Simulation summary

[r2SCAN+rVV10] freestanding Hf0.5Zr0.5O2 membrane with (001) faces and 6 cation layers, derived from the tetragonal P42/nmc polymorph, indexing cell 3.6 × 3.6 × 5.2 Å, Hf–Zr alternating-plane order, in-plane strain relaxed, as-cut areas, bare faces (remark: not checked against measurements; the film left that phase as it relaxed, and what it became depends on the search; the k-mesh can miss a band edge): electron affinity E_vac − E_C (avg. of both sides) = 3.51 eV
[PBEsol] diffusion of Ag along the Cu(111)–α-quartz SiO2(0001) coincidence boundary, SiO2 being O-terminated, periodic interface cell with 4:1 surface cells, 0° between the lattices, SiO2 strain 2.8% × 2.8% (remark: the same calculation in r2SCAN missed its lab check; an idealized interface): migration energy of the Ag–vacancy pair on Cu sites along [-101] = 1.49 eV, migration energy of the Ag–vacancy pair on Cu sites along [1-21] = 1.49 eV, diffusion barrier of the Ag interstitial or interstitialcy along [-101] = 1.51 eV, diffusion barrier of the Ag interstitial or interstitialcy along [1-21] = 1.51 eV
[transition-state theory on ωB97M-V//r2SCAN+rVV10] OH-terminated α-cristobalite SiO2(101), 4.9 single SiOH/nm², reaction O-VOCl2* + H2O + H2O → O-VOCl(OH)* + HCl + H2O (co-reactant's ligand exchange; following O-H* + VOCl3 → O-VOCl2* + HCl; the grafted V is bonded to one O of the surface), 1.63 nm² supercell (remark: r2SCAN+rVV10 missed its lab check on barriers; the products lie above the transition state): log₁₀ of the first-order rate constant for reaction from the adsorbed state, in s⁻¹, at 100 °C = 4.1, log₁₀ of the first-order rate constant for reaction from the adsorbed state, in s⁻¹, at 200 °C = 6.0, log₁₀ of the first-order rate constant for reaction from the adsorbed state, in s⁻¹, at 300 °C = 7.3, log₁₀ of the first-order rate constant for reaction from the adsorbed state, in s⁻¹, at 400 °C = 8.1
[optB86b-vdW on r2SCAN geometries] TaSi2 (P6222), Os on Ta's site (remark: not checked against measurements): heat of solution of osmium (references: bulk Os and bulk Ta) = 1.27 eV
[G0W0@ωB97X-D3(BJ)//ωB97X-D3(BJ)] gaseous VO(NH2)3, name: triamidooxovanadium (remark: not checked against measurements): ionisation energy of occupied level 1, counted from the highest, degenerate levels grouped = 9.0 eV, ionisation energy of occupied level 2, counted from the highest, degenerate levels grouped = 10.3 eV, ionisation energy of occupied level 3, counted from the highest, degenerate levels grouped = 12.0 eV, ionisation energy of occupied level 4, counted from the highest, degenerate levels grouped = 12.5 eV, ionisation energy of occupied level 5, counted from the highest, degenerate levels grouped = 13.4 eV, ionisation energy of occupied level 6, counted from the highest, degenerate levels grouped = 13.6 eV
[ωB97M-V//ωB97X-D3(BJ)] the gas-phase ligand exchange Ni(tmeda)Cl2 + SiH3N(CH3)2 → Ni(N(CH3)2)(tmeda)Cl + SiH3Cl, tmeda: tetramethylethylenediamine (remark: not checked against measurements): heat of reaction ΔH at 298 K = 109.7 kJ/mol, molar Gibbs energy change on reaction at 100 °C and a pressure of 1 bar = 115.3 kJ/mol, molar Gibbs energy change on reaction at 200 °C and a pressure of 1 bar = 117.1 kJ/mol, molar Gibbs energy change on reaction at 300 °C and a pressure of 1 bar = 118.9 kJ/mol, molar Gibbs energy change on reaction at 400 °C and a pressure of 1 bar = 120.8 kJ/mol
[r²SCAN] In-Ga-O in the amorphous phase (In:Ga at. ratio 3:1), O atom (bonded to 3 In and 1 Ga; 3.03 Å from the defect) at an O vacancy holding two H (charge 0; as two H on metals; the missing O was bonded to 4 In; nearest metals In at 2.2 Å, In at 2.2 Å, In at 2.2 Å, In at 2.4 Å and In at 3.7 Å) (remark: such values missed their lab check; a learned potential made the glass): C_Q(¹⁷O) = -3.28 MHz, electric field gradient asymmetry parameter = 0.88
[r2SCAN+rVV10] clean Au(111), reaction SiH4 → SiH3* + H* (dissociative adsorption), 1.16 nm² supercell (remark: not checked against measurements): E_ads before reaction (negative = bound) = -0.33 eV, product energy referenced to the separated reactants = -0.37 eV, E(product, best site found) − E(separated reactants) = -0.45 eV
[PBEsol] a single Co adatom on Al(111) with Pd in a quarter of its top layer (remark: not checked against measurements; the adatom is metastable, as it's lower once it enters or rearranges the surface; functionals disagree on its spin; the added element's arrangement is assumed): E_exch, barrier for swapping with a top-layer atom = 0.563 eV
[PBE0-D3(BJ)//ωB97X-D3(BJ)] product complex of the gas-phase protolysis Ni(CH2CHCH2)Cp + (CH3)3CNH2 → Ni((CH3)3CNH)Cp + CH3CHCH2, spin multiplicity 1 (remark: not checked against measurements): relative enthalpy ΔH at 298 K (isolated reactants taken as zero) = 33.2 kJ/mol
[PBEsol] α-iron, Sc_Fe defect (remark: the same calculation in RPBE missed its lab check): elastic dipole P, with P_ij = P δ_ij (positive for expansion of the host) = 9.3 eV
[HSE06 on r2SCAN+rVV10 geometries] 2H-stacked MoSe2 (P63/mmc) in which chlorine substitutes for 2.08% of the selenium atoms (impurity density 6.7×10²⁰ cm⁻³), no SOC, bulk layered, periodic neutral dopants at the undoped r2SCAN+rVV10 lattice constants, 3m site (remark: not checked against measurements; another form is close in energy, and other methods may prefer it; unreliable, as the coarse k-mesh may polarize the carriers falsely): VBM exchange splitting ΔE_ex (minority − majority) = 0.017 eV
[r²SCAN] TaN (tantalum nitride) (P-62m, No. 189), I_i defect, most stable site, I takes a site of N and pushes that atom out, I next to 5 Ta and 5 N, host Ta/N displaced off the lattice sites: lowest of the three local vibrational mode energies of I (host atoms fixed) = 24 meV, ħω_2 of I in the frozen host (ω_1 ≤ ω_2 ≤ ω_3) = 29 meV, highest vibrational mode energy ħω of I (host atoms fixed) = 36 meV
[r2SCAN+rVV10] one Fe atom on substrate-free monolayer 1H-MoSe2 with a Mo-centred vacancy complex that includes all six Se neighbours, three from each face, where the atom settles on the sheet (remark: this method missed its lab check): distance of the atom from the monolayer mid-plane = 0.38 Å
[ωB97X-D3(BJ)] the reactant complex of the gas-phase ligand exchange Rh(MeCp)(chd) + Al(CH3)3 → Rh(CH3)(chd) + Al(MeCp)(CH3)2, singlet; chd: 1,3-cyclohexadiene: r_Rh–C (bond cleaved in the reaction) = 2.20 Å, Rh–C Mayer BO (bond cleaved in the reaction) = 1.91, r_Al–C (bond cleaved in the reaction) = 1.98 Å, Al–C Mayer BO (bond cleaved in the reaction) = 1.07, Rh-C bond distance (bond that forms during the reaction) = 3.81 Å, Mayer bond order of the new Rh–C bond made by the reaction = 0.00
[rev-vdW-DF2] Al(CH3)2Cl* → Al(CH3)Cl* + CH3* on the (110) face of NiAl, Al/Ni-terminated, with 8.5 CO nm⁻² preadsorbed, supercell area of 0.94 nm² (remark: the barrier may be too high, as the path starts above the reactants' lowest state): stretched Al-C bond length in the TS geometry (bond breaking) = 3.15 Å, ν_imag of the transition state (magnitude, slab frozen) = 40 1/cm, net atomic Bader charges summed over the adsorbate in the transition state = 0.19 e, change in forward activation energy on including zero-point energy = 0.01 eV
[r²SCAN] Mo2C (dimolybdenum carbide) (Pbcn, No. 60), vacancy-mediated yttrium diffusion, on the Mo site, paired with a V_Mo, axes a < c < b (remark: not checked against measurements; activation energies built on it missed their lab check): energy barrier for migration parallel to [001] = 3.48 eV, upper bound on the migration barrier for three-dimensional diffusion = 3.75 eV, highest saddle-point energy for solute jumps, relative to the most stable solute–vacancy pair = 3.00 eV
[HSE06 (partly with r2SCAN force constants) + T-matrix and Boltzmann transport] c-indium oxide, Co_In defect, S6-symmetry In site, charge +1, N↑ − N↓ = 1, free carriers not scattering phonons, 1e20 cm⁻³ defects (remark: the same calculation in r2SCAN missed its lab check on dopants that give free carriers; leaves out scattering by the defect's spin or reorientation; the change in the bonds probably reaches beyond the atoms calculated): average mass-only phonon-defect scattering rate at 0.5 THz = 0.0034 ns⁻¹, average mass-only phonon-defect scattering rate at 1 THz = 0.053 ns⁻¹, average mass-only phonon-defect scattering rate at 1.5 THz = 0.27 ns⁻¹, average mass-only phonon-defect scattering rate at 2 THz = 0.90 ns⁻¹, average mass-only phonon-defect scattering rate at 3 THz = 9.0 ns⁻¹, average mass-only phonon-defect scattering rate at 4 THz = 21 ns⁻¹
[transition-state theory with Eckart tunneling on PBE0-D3(BJ)//ωB97X-D3(BJ)] gas-phase abstraction Ru(chd)(CO)3 + Br → Ru(cyclo[CH2CHCHCHCHCH])(CO)3 + HBr, chd: 1,3-cyclohexadiene (remark: not checked against measurements; overstated, as the saddle lies below the reactants): base-10 logarithm of the limiting high-pressure rate constant k_∞ in cm³ molecule⁻¹ s⁻¹ at 100 °C = -9.6, base-10 logarithm of the limiting high-pressure rate constant k_∞ in cm³ molecule⁻¹ s⁻¹ at 200 °C = -9.5, base-10 logarithm of the limiting high-pressure rate constant k_∞ in cm³ molecule⁻¹ s⁻¹ at 300 °C = -9.6, base-10 logarithm of the limiting high-pressure rate constant k_∞ in cm³ molecule⁻¹ s⁻¹ at 400 °C = -9.7
[a mean-field microkinetic model on rev-vdW-DF2 (worse than guessing on published processes)] thermal ALD cycle Ru(chd)(CO)3 / purge / NH3 / purge for Ru on Ru(10-15), doses: 10 Pa for 2 s then 100 Pa for 10 s, with 5 s purges, chd: 1,3-cyclohexadiene (remark: this model missed its lab check; every site acts as a step edge in the model; the precursor already loosens a ligand as it lands; the model has no sink for the precursor's carbon, so any that stays limits growth; unlimited, CVD-like growth from an endless supply of gas, with solid C favoured): net Ru loading per cycle at T = 200 °C = 1.4 atoms/nm², net Ru loading per cycle at T = 400 °C = 500 atoms/nm²
[PBEsol on r2SCAN geometries] TiTaN2 (I41/amd), Re migration by the interstitial mechanism, an ordered alloy (remark: not checked against measurements): energy barrier for migration parallel to [100] = 1.16 eV, barrier to long-range 3D migration = 1.23 eV, solution energy at the highest saddle point, relative to bulk Re = 10.66 eV
[LC-ωPBE-D3(BJ)/SMD//B3LYP-D4 with no outer waters] aqueous conversion of [Cd(C2H4NO2)2(H2O)2] (distorted octahedral, singlet, ligand bound by 2 amine N and 2 carboxyl O) to [Cd(C2H4NO2)2] (tetrahedral, singlet, ligand bound by 2 amine N and 2 carboxyl O), balanced by liquid water; ligand, in any protonation state: glycinate (remark: not checked against measurements): standard free energy change ΔG° at 25 °C = 0.2 kJ/mol
[harmonic transition-state theory on optB88-vdW//rev-vdW-DF2] reaction Co(Me-amd)2* → Co(CH3NC(CH3)NCH2)(Me-amd)* + H* on Co/Si-terminated CoSi(100) precovered with 2.6 N(CH3)2 per nm², 1.56 nm² cell, Me-amd: N,N'-dimethylacetamidinate (remark: the same calculation in rev-vdW-DF2 missed its lab check on clean surfaces' barriers; may be too fast, as any rise to the separated fragments isn't counted): log10 k_fwd (s⁻¹) at 200 °C = 2.1, log10 k_fwd (s⁻¹) at 300 °C = 4.1, log10 k_fwd (s⁻¹) at 400 °C = 5.6, log10 of the reactive sticking coefficient at 300 °C, neglecting site blocking by the layer = 0.0
[DD-r2SCAN] beta-Ga2O3 (C2/m), interstitial H next to interstitial O, net spin 0 μB at charge +1 and 1 μB at charge 0 (remark: a lower electronic state was found; one charge is never the lowest (negative U); from an extrapolated curve; such values missed their lab check): E_rel (q = 0, from the q = +1 geometry) = 5.71 eV
[r²SCAN] TiAl (titanium aluminide) (P4/mmm, No. 123), freestanding 1.83-nm-thick (110)-oriented thin film, symmetric Al-terminated film of 13 layers, indices in the four-atom cell, 300 K, I along [1-10], by projection onto atom-centred spheres (remark: magnetic here, unlike the bulk, perhaps spuriously; functionals differ widely on its moments): fraction of the ballistic conductance carried by layer 13 from the top (Al) = 1.6 %
[rev-vdW-DF2] a bilayer of GaSe-type Ga2SSe (Se-Ga-Ga-S from the bottom) on GaSe-type Ga2SSe (S-Ga-Ga-Se from the bottom) in AbbA BccB stacking, sites lettered from the bottom, anions in capitals (remark: not checked against measurements; sensitive to the choice of valence shells): d_int (distance between the layers' facing atomic planes) = 3.245 Å
[HSE06 at r2SCAN's lattice] zinc-blende boron nitride, (Si_B + V_B) complex, charge -2, Cs symmetry, atom: the defect's Si, with 4 N as neighbours: Einstein wavenumber ν̃_E in the stiffest direction with the remaining atoms held fixed = 789 1/cm
[r²SCAN] GaN (P63mc), recoiling Ga atom, wurtzite structure, bonded to 4 N, 192-atom cell at 0 K, kicked about 3° off [10-10], 59° from pointing at a bonded neighbour, on a line that passes 0.6 Å from the N atom 3.7 Å ahead, one trajectory after a recoil of 51.4 eV (remark: not checked against measurements): stored defect energy after relaxation = 16.42 eV
[r²SCAN] diamond cubic silicon, (S_Si + Sb_Si) complex, most stable geometry for each charge state: lowest eigenvalue of the elastic dipole tensor in charge state 0 (positive for lattice expansion) = 2.8 eV, middle principal value of the elastic dipole tensor P_ij at q = 0 (positive = expands the crystal) = 2.8 eV, maximum eigenvalue of the elastic dipole tensor P_ij for q = 0 (positive = expansive) = 12.4 eV
[RPBE] DB_Si (back-bonded to 1 Ge + 1 O + 1 Si) in the near-interface region of SiO2/Si0.5Ge0.5(001) with Si0.5Ge0.5 strained in plane to Si, 0.7 Å into the Si0.5Ge0.5 from interface 2, total charge 0, reaction: Si-H + H′2 → Si-H′ + HH′ (remark: one path at one site in one model; the reactants have a lower arrangement; the same calculation in HSE06 missed its lab check): forward activation energy = 1.48 eV
[r2SCAN ΔSCF on r2SCAN+rVV10 geometries] bare TiN(100) surface, N atom (in C10H24N3W; bonded to C and W, and to Ti of the surface) of the adsorbed product of the step W(NtBu)2(NMe2)2 → W(NtBu)2(NMe2)* + NMe2*, surface coverage 0.86 nm⁻² (remark: not checked against measurements; the product may have lower forms): core-level N 1s binding-energy shift (relative to N bonded to C and W in gaseous W(NtBu)2(NMe2)2, after adding the adsorbate-free surface's work function) = -1.88 eV, initial-state part of the N 1s shift (relative to N bonded to C and W in gaseous W(NtBu)2(NMe2)2, after adding the adsorbate-free surface's work function) = 0.24 eV, final-state (screening) part of the N 1s shift (relative to N bonded to C and W in gaseous W(NtBu)2(NMe2)2, after adding the adsorbate-free surface's work function) = -2.12 eV
[r2SCAN molecular dynamics] clean α-MoO3(010) surface, recoil ejection of O from the surface, PKA: O with 2 O–Mo bonds to the surface, depth from topmost atom: 1.95 Å, E_PKA = 10.34 eV, direction: outward normal, cell: 1.29 nm², temperature: 0 K, one trajectory: displacement of O along the outward surface normal after 4.88 fs = 0.54 Å, displacement of O along the outward surface normal after 10.13 fs = 1.07 Å, displacement of O along the outward surface normal after 15.29 fs = 1.51 Å, displacement of O along the outward surface normal after 22.89 fs = 2.04 Å, displacement of O along the outward surface normal after 32.34 fs = 2.57 Å, displacement of O along the outward surface normal after 44.76 fs = 3.08 Å